Calculated properties

Al4Ca (space group I4/mmm), randomly placed Ca atoms on Al sites, 6.0 per 100 lattice sites, or 8% of the Al sites | LDA on PBEsol geometries (remark: the lattice partly rebuilt itself on relaxing) | density of states at the Fermi level 0.38 states/(eV atom)
monolayer SnS2 on monolayer GaS in antiparallel AbbA BaC stacking, sites lettered from the bottom, anions in capitals, strained to a common lattice | rev-vdW-DF2 with spin-orbit coupling (remark: not checked against measurements) | computed band gap 0.92 eV
the aqueous oxidation of the Si-H bond of SiH(GeH3)2-H (a cluster model of SiGe) by peracetic acid, 3 further explicit waters, etchant at 1 mol/L, one-step oxidation | ωB97M-V/C-PCM//B3LYP-D4 (remark: this method missed its lab check) | Gibbs energy of the reactant complex relative to the separated reactants (25 °C) 37.6 kJ/mol | Gibbs energy of the product complex relative to the separated reactants (25 °C) -381.2 kJ/mol
Σ35 (513)[11-2] symmetric tilt grain boundary in L12 Al3Sc | r²SCAN (remark: not checked against measurements) | grain boundary energy 1.057 J/m² | excess volume per area 0.42 Å
NH2/NH-terminated β-Si3N4(0001) with 6.0 NH2 nm⁻² and 6.0 NH nm⁻², Hf atom (in C13H17HfO; bonded to O and 10 C, and to N of the surface) of the adsorbed product of the step N-H* + Hf(MeCp)2Me(OMe) → N-Hf(MeCp)2(OMe)* + CH4, coverage 0.67 per nm² | r²SCAN ΔSCF on r²SCAN+rVV10 geometries (remark: not checked against measurements; the product may have lower forms; less sure for a transition metal in a compound) | core-level Hf 4f7/2 binding-energy shift (relative to Hf bonded to O and 11 C in gaseous Hf(MeCp)2Me(OMe)) -0.57 eV | initial-state part of the Hf 4f7/2 shift (relative to Hf bonded to O and 11 C in gaseous Hf(MeCp)2Me(OMe)) 0.29 eV | final-state (screening) part of the Hf 4f7/2 shift (relative to Hf bonded to O and 11 C in gaseous Hf(MeCp)2Me(OMe)) -0.86 eV
TaCl5(ads) on dehydrated amorphous SiO2, 1.4 free OH per 100 Å², strained Si exposed, coverage 0.69 per nm², reacted: its Ta on 1 O, 1 of its Cl on 1 Si, inserted into a surface bond, and in the surface 1 Si-O bond opened | ωB97M-V//r²SCAN+rVV10 (remark: the same calculation in r2SCAN+rVV10 missed its lab check; one small patch, and a learned potential made the glass; the surface is metastable, as it has a lower form; other products may be lower) | reactive adsorption energy from the gas (negative if exothermic) -2.18 eV
a-In–Ga–Zn–O with cation ratio In:Ga:Zn = 2:1:1, Zn atom (bonded to 4 O; 3.11 Å from the defect) at interstitial H (charge +1; as a hydroxyl; nearest metals Zn at 2.3 Å, Zn at 2.3 Å, In at 2.6 Å, Ga at 2.8 Å and In at 3.0 Å) | r²SCAN (remark: such values missed their lab check; a learned potential made the glass) | quadrupole coupling C_Q of ⁶⁷Zn 9.1 MHz | field-gradient asymmetry η 0.60
La/Al co-doped SrTiO3 perovskite (1 La replacing Sr and 1 Al replacing Ti per 4 f.u.), lowest arrangement found, (001) film at +2% biaxial strain, space group P1 | r²SCAN+rVV10 (remark: not checked against measurements; for one orientation of the dopants) | strain energy relative to the stress-free cell 55.5 meV per formula unit | mean in-plane stress (positive if tensile) 6.3 GPa
amorphous InGaZnO4 (cooled at 270 K/ps), In atom (bonded to 6 O at 2.02 to 2.45 Å), defect-free, quenched sample 3 | r²SCAN (remark: such values missed their lab check, which had only other elements; a learned potential made the glass) | quadrupole coupling C_Q of ¹¹⁵In 357 MHz | field-gradient asymmetry η 0.82
CsCl-type TiRu, r2SCAN structure | HSE06 + Boltzmann transport with a constant relaxation time (remark: the same calculation in r2SCAN missed its lab check on Hall coefficients for a constant mean free path) | ordinary weak-field Hall coefficient at 295 K (negative if electron-like) 7.33 ×10⁻¹⁰ m³/C
bond-breaking attack by aqueous F⁻, with NH4⁺ present, on the Si–C bond of the low-k SiOCH model cluster Si(OSiH3)3–CH3, 3 further explicit waters, etchant at 1 mol/L, its parts already together, direct path with no adduct | LC-ωPBE-D3(BJ)/SMD//B3LYP-D4 (remark: this method missed its lab check) | Gibbs energy barrier at 25 °C (largest rise from the reactants or any minimum reached first) 187.5 kJ/mol | log10 of the Eyring rate per bond in s⁻¹ (25 °C, 1 mol/L of preassociated etchant) -20.1
ordered Hf0.5Zr0.5O2 (space group Pc), Pd_i diffusion, an ordered alloy, path: the lowest for long-range travel along one line, charge 0 | r²SCAN (remark: a rival form or path lies close; not checked against measurements) | lowest principal value of the saddle's elastic dipole less the ground state's orientation average (positive if it expands the crystal) -9.3 eV | middle principal value of the saddle's elastic dipole less the ground state's orientation average (positive if it expands the crystal) 7.2 eV | highest principal value of the saddle's elastic dipole less the ground state's orientation average (positive if it expands the crystal) 18.4 eV
clean (110) facet of W, MoOF4 adsorbed on a full inhibitor layer of acetylacetone (enol) (bound by Hacac → C5H7O2* + ½ H2; 2.7 per nm²), 1.48 nm² cell | transition-state theory on rev-vdW-DF2//r²SCAN+rVV10 (remark: not checked against measurements; the adsorbed precursor is ionized, so this holds only at about one per cell; with estimated vibrations) | Arrhenius activation energy of molecular desorption (400 °C) 0.77 eV | log10 of the rate constant of molecular desorption in s⁻¹ (250 °C) 8.4 | log10 of the rate constant of molecular desorption in s⁻¹ (400 °C) 10.1 | log10 of the rate constant of molecular desorption in s⁻¹ (550 °C) 11.2
amorphous Ga-Zn-O with Ga:Zn = 2:1, Ga atom (neighbours O at 1.80, 1.80 and 1.92 Å; nearest metal Ga at 2.80 Å; 1.65 Å from the defect) with the most spin in its sphere at an O vacancy holding one H (charge 0; as H on metal; the missing O was bonded to 2 Ga and 1 Zn; nearest metals Ga at 1.6 Å, Ga at 1.8 Å, Zn at 2.1 Å, Ga at 3.2 Å and Ga at 3.3 Å) | HSE06 on r²SCAN geometries (remark: not checked against measurements; a learned potential made the glass; this method's Ga and In couplings were 30 to 70% too small in two measured radicals; the isotropic part lacks core polarization; this form is never the stable one in HSE06) | isotropic ⁶⁹Ga hyperfine coupling 1062 MHz | principal ⁶⁹Ga hyperfine value (smallest in size) 993 MHz | principal ⁶⁹Ga hyperfine value (middle in size) 995 MHz | principal ⁶⁹Ga hyperfine value (largest in size) 1197 MHz
the aqueous cleavage of the Si-N bond of Si(NH2)F2-NHSiH3 (a cluster model of silicon nitride) by water, 3 further explicit waters, in pure water, an alternative to the lowest path found, associative path | ωB97M-V/SMD//B3LYP-D4 (remark: this method missed its lab check; the vibrations don't confirm a saddle; ωB97M-V's Si-N barriers are far below those from measured etch rates) | Gibbs energy barrier at 25 °C (largest rise from the reactants or any minimum reached first) 72.6 kJ/mol
gas-phase reaction Zr(iPr)(OMe)3 → ZrH(OMe)3 + propene | ωB97M(2)//PBE0-D3(BJ) (remark: not checked against measurements) | activation enthalpy at 298 K (one step) 136.3 kJ/mol
gas-phase dissociative electron attachment e⁻ + TiCl(NMe2)2 → TiCl(NMe2)⁻ + NMe2 | ωB97M-V//ωB97X-D3(BJ) (remark: not checked against measurements; a ground state's spin is unsure) | thermochemical threshold energy at 0 K 2.67 eV
one Ta atom on a free-standing octahedral (1T) TiS2 monolayer missing one S atom from the upper face and a nearest S atom from the lower face | HSE06+rVV10 on r²SCAN+rVV10 geometries (remark: the same calculation in r2SCAN+rVV10 missed its lab check; includes a lasting relaxation of the sheet; the empty opening is metastable; a lower state that displaces an atom of the sheet isn't counted) | binding energy (at its deepest site, against the free atom, positive if bound) 7.05 eV | energy relative to an adatom on the pristine sheet (at its deepest site) -0.92 eV
NO on fluorinated m-ZrO2(-111), surface F density 18.0 × 10¹⁴ cm⁻², coverage 0.75 per nm², intact | HSE06-D3//r²SCAN+rVV10 (remark: not checked against measurements; the surface is metastable, as it has a lower form) | adsorption energy (negative if bound) -0.35 eV
the reaction NO* → N* + O* on Si-terminated CoSi2(111) | RPBE//rev-vdW-DF2 (remark: not checked against measurements; the surface itself rearranges) | reaction energy (each species adsorbed separately) -1.11 eV
elementary step SiH2I* → SiHI* + H* on the Ru/Si-terminated (110) surface of RuSi in the CsCl structure type | harmonic transition-state theory on RPBE//rev-vdW-DF2 | log10 of the forward rate constant in s⁻¹ (200 °C) 4.3 | log10 of the forward rate constant in s⁻¹ (300 °C) 5.7 | log10 of the forward rate constant in s⁻¹ (400 °C) 6.7 | log10 of the backward rate constant in s⁻¹ (300 °C, per site at unit coverages) 6.7
H-covered 4H-SiC(000-1), reaction NH3(g) + H* → NH2* + H2(g) (exchange with a surface group; the two bonds swap partners) at a surface C atom, 0.98 nm² cell | transition-state theory on HSE06-D3(BJ)//r²SCAN+rVV10 (remark: not checked against measurements) | log10 of the rate of crossing the barrier in s⁻¹ (from the gas at 1 Torr, per free site, 1100 °C) -9.1 | log10 of the rate of crossing the barrier in s⁻¹ (from the gas at 1 Torr, per free site, 1350 °C) -6.4 | log10 of the rate of crossing the barrier in s⁻¹ (from the gas at 1 Torr, per free site, 1600 °C) -4.4
boron nitride (space group F-43m), W interstitial | G0W0 from r²SCAN + r²SCAN relaxation energies (remark: a lower state may be missing; not converged with the cell's size; spin-orbit coupling matters here, and is left out; less sure for a partly filled d or f shell; an unsure finite-size correction; the host's gap may be too narrow; not checked against measurements) | transition level above valence band (+3/+2) 1.81 eV | transition level above valence band (+2/+1) 2.28 eV
gas-phase conversion of MoF6 to Mo(SiH3)F5 via silylation by Si2H6 with release of SiH3F | ωB97M-V//ωB97X-D3(BJ) (remark: not checked against measurements) | reaction enthalpy at 298 K -60.7 kJ/mol | Gibbs energy of reaction at 100 °C and 1 bar -68.7 kJ/mol | Gibbs energy of reaction at 200 °C and 1 bar -70.4 kJ/mol | Gibbs energy of reaction at 300 °C and 1 bar -72.1 kJ/mol | Gibbs energy of reaction at 400 °C and 1 bar -73.6 kJ/mol